Calculated properties

Q: What does RPBE give for a 5-atom Sb cluster on bare TiN(111), ending in Ti (lowest form found, unreacted with the surface) (remark: the same calculation in r2SCAN+rVV10 missed its lab check; a larger cell may hold a lower, longer shape; the slab's magnetism may be an artefact)?
A: The mean adsorption energy per atom relative to free atoms (positive = exothermic) is 4.10 eV and the fragmentation energy into adsorbed clusters of 3 and 2 atoms is -0.40 eV.